At the HSE06 ΔSCF level, a Si atom (bonded to 1 N at 1.71 Å and 3 Si at 2.30 to 2.39 Å; bonded to the added N; 0.8 Å into the Si from the interface) at a Si dangling bond (backed by three Si, a centre of the Pb family) with added NH2 (charge 0; 0.1 Å into the amorphous SiO2 from the interface) in a stack of SiO2 film on the Si(001) substrate in model 3 (remark: atoms' shifts narrowly missed their lab check; one small model of the interface; the frozen core made Si's shifts 12% too large in test molecules) shows a ΔBE(Si 2p) vs. the interior mean of defect-free Si of 0.26 eV.